{"compound": "a single Cu adatom on Ru(0001) with Mn in a quarter of its top layer", "method": "GGA-PBEsol", "remark": "the added element's arrangement is assumed", "nearest-neighbor Mn distance at the saddle point of the minimum-barrier hop [Å]": 2.36, "adatom height at the transition state of the easiest hop, relative to the clean surface's outermost atom [Å]": 1.85, "net atomic charge from Bader analysis at the saddle of the easiest hop [e]": -0.01, "abs(μ_spin) on the adatom (Hirshfeld, easiest-hop saddle) [μB]": 0.06}